Ag$_{7}$Hg$_{2}$Mg$_{3}$ (C2/m, No. 12)
functional: derived from our DFT code (r2SCAN) and from the RPA on the volume (on r2SCAN's orbitals)
RPA contraction: 1.4 %

Cu$_{2}$GeS$_{3}$TeZn (Cm, No. 8)
functional: derived from our DFT code (r2SCAN) and from the RPA on the volume (on r2SCAN's orbitals)
RPA contraction: -0.5 %

Ni$_{4}$Sb$_{4}$Zr$_{3}$ (I$\bar{4}$2m, No. 121)
functional: derived from our DFT code (r2SCAN) and from the RPA on the volume (on r2SCAN's orbitals)
RPA contraction: 0.4 %

ordered MgTe$_{0.25}$Se$_{0.5}$S$_{0.25}$ (P$\bar{4}$m2, No. 115)
functional: derived from our DFT code (r2SCAN) and from the RPA on the volume (on r2SCAN's orbitals)
RPA contraction: 1.1 %

Heusler AgAuZn$_{2}$
functional: derived from VASP (r2SCAN) and from the RPA on the volume (on r2SCAN's orbitals)
RPA contraction: -0.1 %

Ag$_{8}$Pt (I4/mmm, No. 139)
functional: derived from our DFT code (r2SCAN) and from the RPA on the volume (on r2SCAN's orbitals)
RPA contraction: 1.9 %

famatinite (Cu$_{3}$S$_{4}$Sb)
functional: derived from our DFT code (r2SCAN) and from the RPA on the volume (on r2SCAN's orbitals)
RPA contraction: 0.6 %

CuLiO (I4/mmm, No. 139)
functional: derived from our DFT code (r2SCAN) and from the RPA on the volume (on r2SCAN's orbitals)
RPA contraction: -2.2 %

Ag$_{3}$Sb$_{2}$Sr (P$\bar{3}$m1, No. 164)
functional: derived from our DFT code (r2SCAN) and from the RPA on the volume (on r2SCAN's orbitals)
RPA contraction: 1.9 %

Ag$_{3}$Pt (Pm$\bar{3}$m, No. 221)
functional: derived from VASP (r2SCAN) and from the RPA on the volume (on r2SCAN's orbitals)
RPA contraction: 1.4 %